Simulation summary

ferroelectric lithium tantalate (R3c, no. 161), N(O)
functional: HSE06 hybrid DFT
remark: the host's gap is unsure; not checked against measurements
(4+/−) defect level above the top of the valence band: 2.26 eV
(4+/−) defect level below the bottom of the conduction band: 3.23 eV

free pair of neutral bromine and palladium atoms, zero of energy at infinitely separated atoms, lowest electronic state obtained
functional: scalar-relativistic ωB97M-V
remark: not checked against measurements
interatomic potential at 0.3 Å: 9816.1 eV
interatomic potential at 0.35 Å: 6597.6 eV
interatomic potential at 0.4 Å: 4665.7 eV
interatomic potential at 0.45 Å: 3316.4 eV
interatomic potential at 0.5 Å: 2362.8 eV
interatomic potential at 0.6 Å: 1298.1 eV

PF2* → PF* + F* on the Al-terminated RuAl(100) surface
functional: r²SCAN+rVV10//rev-vdW-DF2
remark: not checked against measurements
energy of reaction with all species adsorbed separately: -1.49 eV

monoclinic ZrO2 (P21/c), F on O's site next to a vacancy of O, charge 0, spin 1/2, on the O site with 4 Zr at a mean 2.21 Å and the O site with 3 Zr at a mean 2.09 Å, about C1 symmetry, nucleus: Zr with 6 O at 2.09 to 2.26 Å, 3.34 Å from the atom with the most spin
functional: HSE06 hybrid DFT
remark: not checked against measurements
⁹¹Zr quadrupole coupling constant C_Q: -37.6 MHz
EFG asymmetry parameter η: 0.74

amorphous indium-zinc oxide (1:5 In:Zn), O atom (bonded to 1 In and 3 Zn; 2.60 Å from the defect) at an O vacancy holding two H (charge +2; as one H on metal and a hydroxyl; the missing O was bonded to 3 In; nearest metals In at 2.1 Å, In at 2.2 Å, In at 2.9 Å, Zn at 3.5 Å and In at 3.6 Å)
functional: HSE06 on r²SCAN geometries
remark: such values missed their lab check; a learned potential made the glass; the sign means little, as η is near 1
¹⁷O quadrupole coupling C_Q (eQV_zz/h): 2.26 MHz

Cl at the symmetric [1-210] tilt grain boundary with (10-13) boundary plane in hcp Ru, solute concentration at the boundary of 1 atom/0.67 nm²
functional: RPBE
remark: only its sign in r2SCAN was checked against measurements
Rice-Wang strengthening energy per solute atom (positive = strengthening, negative = embrittling), solute in its most stable site on either fracture surface: -5.06 eV

the second intermediate in the aqueous cleavage of the Si-O bond of Si(OSiH3)3-OH (a cluster model of SiO2) by HF, 3 further explicit waters, etchant at 1 mol/L, associative path; at this point: adduct
functional: ωB97M-V/SMD//B3LYP-D4
Wiberg bond index of the Si–O bond to the leaving group: 0.41
intrinsic atomic orbital (IAO) charge on the Si center: 1.91 e
IAO charge on the leaving O: -0.71 e
Wiberg bond index (WBI) for the new Si-F bond: 0.48

SiBr3Cl on tetragonal WSi2(112) with Si termination
functional: optB88-vdW//rev-vdW-DF2
remark: the same calculation in rev-vdW-DF2 missed its lab check
chemisorption or physisorption energy (negative if bound): -0.64 eV
ΔE_form (ref. HCl(g), SiH4(g), HBr(g), H2(g)): -3.76 eV